When ordered Zn₁.₅Cd₀.₅SnO₃ (P4mm) is calculated with r2SCAN+rVV10, the calculated density is 5.886 g/cm³, the average nearest-neighbor distance ⟨dNN⟩ is 2.071 angstrom, the cell parameter a is 3.933 angstrom, the cell length c is 11.71 angstrom and the mean distance between the zinc site and the 4 closest atoms is 2.017 angstrom.
We ran DFT (PBEsol) on NaO₂I (C2/c) and found that its calculated density is 4.672 g/cm³, its average nearest-neighbor distance ⟨dNN⟩ is 2.026 angstrom, its cell parameter a is 6.657 angstrom, its cell length b is 6.578 angstrom, its cell length c is 6.752 angstrom and its β (conventional cell) is 119.0 deg.
When W7Ge (I4/mmm) is calculated with DFT (PBEsol), the calculated density is 18.24 g/cm³, the average nearest-neighbor distance ⟨dNN⟩ is 2.705 angstrom, the cell parameter a is 4.445 angstrom, the cell length c is 12.53 angstrom and the avg. 1NN shell distance (W site) is 2.844 angstrom.
We ran r2SCAN+rVV10 on Ge₂Bi₂S₅ (P3m1) (P3m1-ordered, unlike-pair fraction 21%) and found that its calculated density is 5.885 g/cm³, its average nearest-neighbor distance ⟨dNN⟩ is 2.675 angstrom, its cell parameter a is 3.850 angstrom and its cell length c is 31.80 angstrom.
We ran r2SCAN meta-GGA on Nb5CuAl4 (P4/mmm) and found that its calculated density is 6.490 g/cm³, its average nearest-neighbor distance ⟨dNN⟩ is 2.794 angstrom, its cell parameter a is 2.809 angstrom, its cell length c is 20.62 angstrom and its mean distance between the niobium site and the 12 closest atoms is 2.846 angstrom.
When SnNiMn₂ (P4/mmm) is calculated with r2SCAN meta-GGA, the calculated density is 7.871 g/cm³, the average nearest-neighbor distance ⟨dNN⟩ is 2.747 angstrom, the cell parameter a is 3.885 angstrom, the cell length c is 4.015 angstrom and the mean distance between the manganese site and the 12 closest atoms is 2.778 angstrom.
We ran r2SCAN meta-GGA on Pt5CuP (P4/mmm) and found that its calculated density is 17.07 g/cm³, its average nearest-neighbor distance ⟨dNN⟩ is 2.516 angstrom, its cell parameter a is 3.874 angstrom, its cell length c is 6.933 angstrom and its mean distance between the copper site and the 12 closest atoms is 2.772 angstrom.
When CaLi₂GeSe₄ (I4̄2m) is calculated with DFT (PBEsol), the calculated density is 4.083 g/cm³, the average nearest-neighbor distance ⟨dNN⟩ is 2.504 angstrom, the cell parameter a is 6.886 angstrom, the cell length c is 7.589 angstrom and the mean distance between the calcium site and the 8 closest atoms is 3.173 angstrom.
We ran HSE06+D3 on He (Im-3m) (remark: doubtful: two programs disagree under rVV10) and found that its calculated density is 0.516 g/cm³, its average nearest-neighbor distance ⟨dNN⟩ is 2.558 angstrom, its cell parameter a is 2.954 angstrom and its mean distance between the helium site and the 8 closest atoms is 2.558 angstrom.
We ran r2SCAN meta-GGA on Al₄NiCoO₈ (F4̄3m) (remark: not the ground state) and found that its calculated density is 4.449 g/cm³, its average nearest-neighbor distance ⟨dNN⟩ is 1.916 angstrom, its cell parameter a is 8.082 angstrom and its mean distance between the nickel site and the 4 closest atoms is 1.947 angstrom.
When C₁₄H₄O₁₂ (P1̄) is calculated with r2SCAN+D3(BJ), the calculated density is 1.974 g/cm³, the average nearest-neighbor distance ⟨dNN⟩ is 1.272 angstrom, the cell parameter a is 5.053 angstrom, the cell length b is 6.353 angstrom, the cell length c is 10.28 angstrom and the mean distance between the oxygen site and the 2 closest atoms is 1.382 angstrom.
We ran DFT (PBEsol) on Tl₂PdIr₂FeTi₂ (P4̄m2) and found that its calculated density is 14.08 g/cm³, its average nearest-neighbor distance ⟨dNN⟩ is 2.699 angstrom, its cell parameter a is 4.136 angstrom, its cell length c is 7.250 angstrom and its mean distance between the thallium site and the 14 closest atoms is 2.925 angstrom.
When PbGe₆S₂Se₅ (C2/m) is calculated with DFT (PBEsol), the calculated density is 5.988 g/cm³, the average nearest-neighbor distance ⟨dNN⟩ is 2.671 angstrom, the cell parameter a is 12.99 angstrom, the cell length b is 3.938 angstrom, the cell length c is 11.99 angstrom and the β (conventional cell) is 94.89 deg.
When Sr4GeSeCl2 (P2/m) is calculated with r2SCAN meta-GGA, the calculated density is 3.749 g/cm³, the average nearest-neighbor distance ⟨dNN⟩ is 3.086 angstrom, the cell parameter a is 7.581 angstrom, the cell length b is 4.552 angstrom, the cell length c is 7.834 angstrom and the β (conventional cell) is 110.2 deg.
We ran r2SCAN meta-GGA on Ag6CdGa (P4/mmm) and found that its calculated density is 9.881 g/cm³, its average nearest-neighbor distance ⟨dNN⟩ is 2.878 angstrom and its mean distance between the cadmium site and the 12 closest atoms is 2.936 angstrom.
Experimentally, unstrained W (Im-3m) has a density of 19.3 g/cm³ (bulk). When bcc tungsten (uniaxial [110] strain of -0.5%) is calculated with r2SCAN meta-GGA, the calculated density is 19.16 g/cm³, the average nearest-neighbor distance ⟨dNN⟩ is 2.740 angstrom, the shortest W nearest-neighbour distance is 2.740 angstrom, the maximum first-shell bond length around tungsten is 2.751 angstrom and the ⟨ε⊥⟩ is 0.134 %.
When BaSb3 (P21/c) is calculated with r2SCAN meta-GGA, the calculated density is 5.584 g/cm³, the average nearest-neighbor distance ⟨dNN⟩ is 3.030 angstrom, the cell parameter a is 7.150 angstrom, the cell length b is 8.309 angstrom, the cell length c is 10.37 angstrom and the β (conventional cell) is 103.9 deg.
Experiment gives LiAlO2 (phase not stated) a density of 2.554 g/cm³. We ran HSE06 hybrid DFT on lithium aluminate (LiAlO₂) (Cm) and found that its calculated density is 2.385 g/cm³, its average nearest-neighbor distance ⟨dNN⟩ is 1.771 angstrom, its cell parameter a is 8.664 angstrom, its cell length b is 6.034 angstrom, its cell length c is 7.184 angstrom and its β (conventional cell) is 102.2 deg.
We ran r2SCAN meta-GGA on GaFe₃Mg₂ (R3̄m) and found that its calculated density is 5.308 g/cm³, its average nearest-neighbor distance ⟨dNN⟩ is 2.650 angstrom, its cell parameter a is 5.006 angstrom, its cell length c is 12.36 angstrom and its mean distance between the iron site and the 6 closest atoms is 2.508 angstrom.
We ran r2SCAN meta-GGA on Ni₂Ba₃O₅ (Immm) and found that its calculated density is 6.394 g/cm³, its average nearest-neighbor distance ⟨dNN⟩ is 2.148 angstrom, its cell parameter a is 3.879 angstrom, its cell length b is 3.955 angstrom, its cell length c is 20.63 angstrom and its mean distance between the nickel site and the 4 closest atoms is 1.937 angstrom.
When IrRh3Ni12 (Imm2) is calculated with r2SCAN meta-GGA, the calculated density is 9.735 g/cm³, the average nearest-neighbor distance ⟨dNN⟩ is 2.364 angstrom, the cell parameter a is 4.034 angstrom, the cell length b is 14.59 angstrom, the cell length c is 6.985 angstrom and the avg. 1NN shell distance (Ni site) is 2.565 angstrom.
When GaIn₅P₃Sb₃ (Pmm2) is calculated with r2SCAN meta-GGA, the calculated density is 5.224 g/cm³, the average nearest-neighbor distance ⟨dNN⟩ is 2.630 angstrom, the cell parameter a is 4.343 angstrom, the cell length b is 4.360 angstrom, the cell length c is 18.50 angstrom and the mean distance between the phosphorus site and the 4 closest atoms is 2.580 angstrom.
We ran r2SCAN meta-GGA on Cu₄MgCaSr₂As₄ (C2/m) and found that its calculated density is 5.432 g/cm³, its average nearest-neighbor distance ⟨dNN⟩ is 2.626 angstrom, its cell parameter a is 17.54 angstrom, its cell length b is 4.185 angstrom, its cell length c is 7.241 angstrom and its β (conventional cell) is 114.1 deg.
When FeWTa₂ (P4/mmm) (antiferromagnetic order between adjacent (100) planes) is calculated with DFT (PBEsol), the calculated density is 16.36 g/cm³ and the average nearest-neighbor distance ⟨dNN⟩ is 2.691 angstrom.
We ran r2SCAN+rVV10 on Sn₂GeCdSe₄ (Pm) and found that its calculated density is 6.011 g/cm³, its average nearest-neighbor distance ⟨dNN⟩ is 2.651 angstrom, its cell parameter a is 4.382 angstrom, its cell length b is 4.042 angstrom, its cell length c is 11.63 angstrom and its β (conventional cell) is 98.01 deg.
We ran r2SCAN meta-GGA on Pb3S2Se (P63/mmc) and found that its calculated density is 6.314 g/cm³, its average nearest-neighbor distance ⟨dNN⟩ is 2.934 angstrom, its cell parameter a is 5.084 angstrom, its cell length c is 17.97 angstrom and its mean distance between the lead site and the 4 closest atoms is 2.940 angstrom.
We ran r2SCAN meta-GGA on TaMo3Pt2Co2 (Fmm2) and found that its calculated density is 14.22 g/cm³, its average nearest-neighbor distance ⟨dNN⟩ is 2.600 angstrom, its cell parameter a is 5.407 angstrom, its cell length b is 7.802 angstrom, its cell length c is 10.81 angstrom and its mean distance between the platinum site and the 12 closest atoms is 2.749 angstrom.
When Zn₂OSe (P4/nmm) is calculated with r2SCAN meta-GGA, the calculated density is 6.315 g/cm³, the average nearest-neighbor distance ⟨dNN⟩ is 2.170 angstrom, the cell parameter a is 3.877 angstrom, the cell length c is 7.897 angstrom and the avg. 1NN shell distance (Zn site) is 2.057 angstrom.
When InB₆Sb₇ (R3) is calculated with HSE06 hybrid DFT, the calculated density is 6.196 g/cm³, the average nearest-neighbor distance ⟨dNN⟩ is 2.300 angstrom, the cell parameter a is 10.10 angstrom, the cell length c is 9.384 angstrom and the mean distance between the boron site and the 4 closest atoms is 2.296 angstrom.
When AlCuIrZr (P4₂/mmc) is calculated with r2SCAN meta-GGA, the calculated density is 9.960 g/cm³ and the average nearest-neighbor distance ⟨dNN⟩ is 2.737 angstrom.
When BiSbSe₃ (Cc) is calculated with DFT (PBEsol), the calculated density is 7.002 g/cm³, the average nearest-neighbor distance ⟨dNN⟩ is 2.717 angstrom, the cell parameter a is 10.49 angstrom, the cell length b is 7.452 angstrom, the cell length c is 7.256 angstrom and the β (conventional cell) is 108.3 deg.
We ran DFT (PBEsol) on Na₂K₂PoSe (P4/nmm) and found that its calculated density is 3.520 g/cm³, its average nearest-neighbor distance ⟨dNN⟩ is 3.172 angstrom, its cell parameter a is 4.913 angstrom, its cell length c is 16.11 angstrom and its mean distance between the selenium site and the 9 closest atoms is 3.269 angstrom.